Task: estimate the Boltzmann equation in r²SCAN, with Sc's mass set to 118.7 result for SrScIO6 [P312] (temperature: 300, mass of: Sc, mass: 118.7).
Answer: share of the lattice thermal conductivity that is tunnelling between modes at 300 K by the Boltzmann equation in r2SCAN, with one element's mass changed 1.95 %, share of the heat-carrying phonons' scattering that is by four-phonon collisions at 300 K by the Boltzmann equation in r2SCAN, with one element's mass changed 5.5 %, free path beyond which half of the heat is carried at 300 K by the Boltzmann equation in r2SCAN, with one element's mass changed 38.5 nm, lattice thermal conductivity along a at 300 K by the Boltzmann equation in r2SCAN, with one element's mass changed 6.61 W/(m K), lattice thermal conductivity along b at 300 K by the Boltzmann equation in r2SCAN, with one element's mass changed 6.61 W/(m K) and lattice thermal conductivity along c at 300 K by the Boltzmann equation in r2SCAN, with one element's mass changed 3.90 W/(m K)

Q: What does Boltzmann equation in r²SCAN, with Cd's mass set to 24 give for rhombohedral Sr$_{6}$CdZrB$_{6}$O$_{18}$ [R$\bar{3}$] (temperature: 300, mass of: Cd, mass: 24.0)?
A: The share of the lattice thermal conductivity that is tunnelling between modes at 300 K by the Boltzmann equation in r2SCAN, with one element's mass changed is 33.66 %, the share of the heat-carrying phonons' scattering that is by four-phonon collisions at 300 K by the Boltzmann equation in r2SCAN, with one element's mass changed is 11.1 %, the free path beyond which half of the heat is carried at 300 K by the Boltzmann equation in r2SCAN, with one element's mass changed is 11.8 nm, the lattice thermal conductivity along a at 300 K by the Boltzmann equation in r2SCAN, with one element's mass changed is 1.30 W/(m K), the lattice thermal conductivity along b at 300 K by the Boltzmann equation in r2SCAN, with one element's mass changed is 1.30 W/(m K) and the lattice thermal conductivity along c at 300 K by the Boltzmann equation in r2SCAN, with one element's mass changed is 1.69 W/(m K).

Q: What does Boltzmann equation in r²SCAN, with Hg's mass set to 40 give for CaHgO2 [R-3m] (temperature: 300, mass of: Hg, mass: 40.0)?
A: The share of the lattice thermal conductivity that is tunnelling between modes at 300 K by the Boltzmann equation in r2SCAN, with one element's mass changed is 0.80 %, the share of the heat-carrying phonons' scattering that is by four-phonon collisions at 300 K by the Boltzmann equation in r2SCAN, with one element's mass changed is 7.4 %, the free path beyond which half of the heat is carried at 300 K by the Boltzmann equation in r2SCAN, with one element's mass changed is 50.6 nm, the lattice thermal conductivity along a at 300 K by the Boltzmann equation in r2SCAN, with one element's mass changed is 18.41 W/(m K), the lattice thermal conductivity along b at 300 K by the Boltzmann equation in r2SCAN, with one element's mass changed is 18.41 W/(m K) and the lattice thermal conductivity along c at 300 K by the Boltzmann equation in r2SCAN, with one element's mass changed is 27.51 W/(m K).

Task: estimate the Boltzmann equation in r²SCAN+rVV10, with P's mass set to 121.8 result for monoclinic ordered ZnSnSb$_{1.5}$P$_{0.5}$ [C2] (temperature: 300, mass of: P, mass: 121.8).
Answer: share of the lattice thermal conductivity that is tunnelling between modes at 300 K by the Boltzmann equation in r2SCAN, with one element's mass changed 0.83 %, share of the heat-carrying phonons' scattering that is by four-phonon collisions at 300 K by the Boltzmann equation in r2SCAN, with one element's mass changed 11.7 %, free path beyond which half of the heat is carried at 300 K by the Boltzmann equation in r2SCAN, with one element's mass changed 160.8 nm, lattice thermal conductivity along a at 300 K by the Boltzmann equation in r2SCAN, with one element's mass changed 11.04 W/(m K), lattice thermal conductivity along b at 300 K by the Boltzmann equation in r2SCAN, with one element's mass changed 11.40 W/(m K) and lattice thermal conductivity along c at 300 K by the Boltzmann equation in r2SCAN, with one element's mass changed 10.81 W/(m K)

Task: estimate the Boltzmann equation in r²SCAN, with Se's mass set to 300 result for Ho2SeS2 [Immm] (temperature: 300, mass of: Se, mass: 300.0).
Answer: share of the lattice thermal conductivity that is tunnelling between modes at 300 K by the Boltzmann equation in r2SCAN, with one element's mass changed 1.05 %, share of the heat-carrying phonons' scattering that is by four-phonon collisions at 300 K by the Boltzmann equation in r2SCAN, with one element's mass changed 14.9 %, free path beyond which half of the heat is carried at 300 K by the Boltzmann equation in r2SCAN, with one element's mass changed 39.0 nm, lattice thermal conductivity along a at 300 K by the Boltzmann equation in r2SCAN, with one element's mass changed 7.90 W/(m K), lattice thermal conductivity along b at 300 K by the Boltzmann equation in r2SCAN, with one element's mass changed 6.63 W/(m K) and lattice thermal conductivity along c at 300 K by the Boltzmann equation in r2SCAN, with one element's mass changed 4.05 W/(m K)

Task: estimate the Boltzmann equation in r²SCAN, with Rh's mass set to 300 result for ternary skutterudite Rh$_{2}$Ge$_{3}$S$_{3}$ (temperature: 300, mass of: Rh, mass: 300.0).
Answer: share of the lattice thermal conductivity that is tunnelling between modes at 300 K by the Boltzmann equation in r2SCAN, with one element's mass changed 1.00 %, share of the heat-carrying phonons' scattering that is by four-phonon collisions at 300 K by the Boltzmann equation in r2SCAN, with one element's mass changed 2.0 %, free path beyond which half of the heat is carried at 300 K by the Boltzmann equation in r2SCAN, with one element's mass changed 241.1 nm, lattice thermal conductivity along a at 300 K by the Boltzmann equation in r2SCAN, with one element's mass changed 13.09 W/(m K), lattice thermal conductivity along b at 300 K by the Boltzmann equation in r2SCAN, with one element's mass changed 13.09 W/(m K) and lattice thermal conductivity along c at 300 K by the Boltzmann equation in r2SCAN, with one element's mass changed 13.63 W/(m K)

Q: What does Boltzmann equation in r²SCAN+rVV10, with Zn's mass set to 24.3 give for orthorhombic ZnMg$_{2}$S$_{3}$ [Cmc2$_{1}$] (temperature: 300, mass of: Zn, mass: 24.3)?
A: The share of the lattice thermal conductivity that is tunnelling between modes at 300 K by the Boltzmann equation in r2SCAN, with one element's mass changed is 0.97 %, the share of the heat-carrying phonons' scattering that is by four-phonon collisions at 300 K by the Boltzmann equation in r2SCAN, with one element's mass changed is 14.3 %, the free path beyond which half of the heat is carried at 300 K by the Boltzmann equation in r2SCAN, with one element's mass changed is 90.9 nm, the lattice thermal conductivity along a at 300 K by the Boltzmann equation in r2SCAN, with one element's mass changed is 25.34 W/(m K), the lattice thermal conductivity along b at 300 K by the Boltzmann equation in r2SCAN, with one element's mass changed is 28.37 W/(m K) and the lattice thermal conductivity along c at 300 K by the Boltzmann equation in r2SCAN, with one element's mass changed is 28.84 W/(m K).

Task: estimate the Boltzmann equation in r²SCAN, with Sb's mass set to 74.9 result for cubic ordered Ga$_{0.75}$Al$_{0.25}$Sb [P$\bar{4}$3m] (temperature: 300, mass of: Sb, mass: 74.9).
Answer: share of the lattice thermal conductivity that is tunnelling between modes at 300 K by the Boltzmann equation in r2SCAN, with one element's mass changed 0.61 %, share of the heat-carrying phonons' scattering that is by four-phonon collisions at 300 K by the Boltzmann equation in r2SCAN, with one element's mass changed 12.3 %, free path beyond which half of the heat is carried at 300 K by the Boltzmann equation in r2SCAN, with one element's mass changed 350.3 nm, lattice thermal conductivity along a at 300 K by the Boltzmann equation in r2SCAN, with one element's mass changed 26.94 W/(m K), lattice thermal conductivity along b at 300 K by the Boltzmann equation in r2SCAN, with one element's mass changed 26.94 W/(m K) and lattice thermal conductivity along c at 300 K by the Boltzmann equation in r2SCAN, with one element's mass changed 26.94 W/(m K)

Q: What does Boltzmann equation in r²SCAN, with Sn's mass set to 195.1 give for monoclinic SnPtO$_{4}$ [P2/m] (temperature: 300, mass of: Sn, mass: 195.1)?
A: The share of the lattice thermal conductivity that is tunnelling between modes at 300 K by the Boltzmann equation in r2SCAN, with one element's mass changed is 0.70 %, the share of the heat-carrying phonons' scattering that is by four-phonon collisions at 300 K by the Boltzmann equation in r2SCAN, with one element's mass changed is 14.7 %, the free path beyond which half of the heat is carried at 300 K by the Boltzmann equation in r2SCAN, with one element's mass changed is 68.3 nm, the lattice thermal conductivity along a at 300 K by the Boltzmann equation in r2SCAN, with one element's mass changed is 19.80 W/(m K), the lattice thermal conductivity along b at 300 K by the Boltzmann equation in r2SCAN, with one element's mass changed is 37.14 W/(m K) and the lattice thermal conductivity along c at 300 K by the Boltzmann equation in r2SCAN, with one element's mass changed is 21.91 W/(m K).

Q: What does Boltzmann equation in r²SCAN, with Bi's mass set to 74.9 give for orthorhombic BiSbO$_{5}$ [P2$_{1}$2$_{1}$2$_{1}$] (temperature: 300, mass of: Bi, mass: 74.9)?
A: The share of the lattice thermal conductivity that is tunnelling between modes at 300 K by the Boltzmann equation in r2SCAN, with one element's mass changed is 11.92 %, the share of the heat-carrying phonons' scattering that is by four-phonon collisions at 300 K by the Boltzmann equation in r2SCAN, with one element's mass changed is 22.7 %, the free path beyond which half of the heat is carried at 300 K by the Boltzmann equation in r2SCAN, with one element's mass changed is 29.3 nm, the lattice thermal conductivity along a at 300 K by the Boltzmann equation in r2SCAN, with one element's mass changed is 2.74 W/(m K), the lattice thermal conductivity along b at 300 K by the Boltzmann equation in r2SCAN, with one element's mass changed is 2.35 W/(m K) and the lattice thermal conductivity along c at 300 K by the Boltzmann equation in r2SCAN, with one element's mass changed is 2.49 W/(m K).

Task: estimate the Boltzmann equation in r²SCAN, with Se's mass set to 32.1 result for Cd5SeS4 [Cmc21] (temperature: 300, mass of: Se, mass: 32.1).
Answer: share of the lattice thermal conductivity that is tunnelling between modes at 300 K by the Boltzmann equation in r2SCAN, with one element's mass changed 4.00 %, share of the heat-carrying phonons' scattering that is by four-phonon collisions at 300 K by the Boltzmann equation in r2SCAN, with one element's mass changed 32.5 %, free path beyond which half of the heat is carried at 300 K by the Boltzmann equation in r2SCAN, with one element's mass changed 164.9 nm, lattice thermal conductivity along a at 300 K by the Boltzmann equation in r2SCAN, with one element's mass changed 7.72 W/(m K), lattice thermal conductivity along b at 300 K by the Boltzmann equation in r2SCAN, with one element's mass changed 8.10 W/(m K) and lattice thermal conductivity along c at 300 K by the Boltzmann equation in r2SCAN, with one element's mass changed 9.73 W/(m K)

Q: What does Boltzmann equation in r²SCAN, with Na's mass set to 85.5 give for trigonal NiNaIO$_{6}$ [P312] (temperature: 300, grain: 20, mass of: Na, mass: 85.5)?
A: The share of the lattice thermal conductivity that is tunnelling between modes at 300 K by the Boltzmann equation in r2SCAN, with one element's mass changed is 1.31 %, the share of the heat-carrying phonons' scattering that is by four-phonon collisions at 300 K by the Boltzmann equation in r2SCAN, with one element's mass changed is 15.9 %, the free path beyond which half of the heat is carried at 300 K by the Boltzmann equation in r2SCAN, with one element's mass changed is 14.1 nm, the lattice thermal conductivity along a at 300 K by the Boltzmann equation in r2SCAN, with one element's mass changed is 11.33 W/(m K), the lattice thermal conductivity along b at 300 K by the Boltzmann equation in r2SCAN, with one element's mass changed is 11.33 W/(m K) and the lattice thermal conductivity along c at 300 K by the Boltzmann equation in r2SCAN, with one element's mass changed is 1.71 W/(m K).

Task: estimate the Boltzmann equation in r²SCAN, with P's mass set to 74.9 result for SnCdP$_{2}$ chalcopyrite (temperature: 300, mass of: P, mass: 74.9).
Answer: share of the lattice thermal conductivity that is tunnelling between modes at 300 K by the Boltzmann equation in r2SCAN, with one element's mass changed 1.02 %, share of the heat-carrying phonons' scattering that is by four-phonon collisions at 300 K by the Boltzmann equation in r2SCAN, with one element's mass changed 11.8 %, free path beyond which half of the heat is carried at 300 K by the Boltzmann equation in r2SCAN, with one element's mass changed 343.2 nm, lattice thermal conductivity along a at 300 K by the Boltzmann equation in r2SCAN, with one element's mass changed 12.32 W/(m K), lattice thermal conductivity along b at 300 K by the Boltzmann equation in r2SCAN, with one element's mass changed 12.32 W/(m K) and lattice thermal conductivity along c at 300 K by the Boltzmann equation in r2SCAN, with one element's mass changed 12.79 W/(m K)

Q: What does Boltzmann equation in r²SCAN, with Ag's mass set to 63.5 give for tetragonal GaZn$_{2}$AgSe$_{4}$ [I$\bar{4}$2m] (temperature: 300, mass of: Ag, mass: 63.5)?
A: The share of the lattice thermal conductivity that is tunnelling between modes at 300 K by the Boltzmann equation in r2SCAN, with one element's mass changed is 4.00 %, the share of the heat-carrying phonons' scattering that is by four-phonon collisions at 300 K by the Boltzmann equation in r2SCAN, with one element's mass changed is 22.0 %, the free path beyond which half of the heat is carried at 300 K by the Boltzmann equation in r2SCAN, with one element's mass changed is 72.4 nm, the lattice thermal conductivity along a at 300 K by the Boltzmann equation in r2SCAN, with one element's mass changed is 3.99 W/(m K), the lattice thermal conductivity along b at 300 K by the Boltzmann equation in r2SCAN, with one element's mass changed is 3.99 W/(m K) and the lattice thermal conductivity along c at 300 K by the Boltzmann equation in r2SCAN, with one element's mass changed is 3.84 W/(m K).

Task: estimate the Boltzmann equation in r²SCAN, with Mg's mass set to 89 result for monoclinic InMgCuTe$_{3}$ [Cc] (temperature: 300, grain: 20, mass of: Mg, mass: 89.0).
Answer: share of the lattice thermal conductivity that is tunnelling between modes at 300 K by the Boltzmann equation in r2SCAN, with one element's mass changed 2.45 %, share of the heat-carrying phonons' scattering that is by four-phonon collisions at 300 K by the Boltzmann equation in r2SCAN, with one element's mass changed 15.6 %, free path beyond which half of the heat is carried at 300 K by the Boltzmann equation in r2SCAN, with one element's mass changed 106.2 nm, lattice thermal conductivity along a at 300 K by the Boltzmann equation in r2SCAN, with one element's mass changed 5.20 W/(m K), lattice thermal conductivity along b at 300 K by the Boltzmann equation in r2SCAN, with one element's mass changed 4.69 W/(m K) and lattice thermal conductivity along c at 300 K by the Boltzmann equation in r2SCAN, with one element's mass changed 5.30 W/(m K)

Q: What does Boltzmann equation in r²SCAN+rVV10, with Sb's mass set to 31 give for cubic ordered InSb$_{0.25}$P$_{0.75}$ [P$\bar{4}$3m] (temperature: 300, mass of: Sb, mass: 31.0)?
A: The share of the lattice thermal conductivity that is tunnelling between modes at 300 K by the Boltzmann equation in r2SCAN, with one element's mass changed is 0.39 %, the share of the heat-carrying phonons' scattering that is by four-phonon collisions at 300 K by the Boltzmann equation in r2SCAN, with one element's mass changed is 25.5 %, the free path beyond which half of the heat is carried at 300 K by the Boltzmann equation in r2SCAN, with one element's mass changed is 334.1 nm, the lattice thermal conductivity along a at 300 K by the Boltzmann equation in r2SCAN, with one element's mass changed is 29.58 W/(m K), the lattice thermal conductivity along b at 300 K by the Boltzmann equation in r2SCAN, with one element's mass changed is 29.58 W/(m K) and the lattice thermal conductivity along c at 300 K by the Boltzmann equation in r2SCAN, with one element's mass changed is 29.58 W/(m K).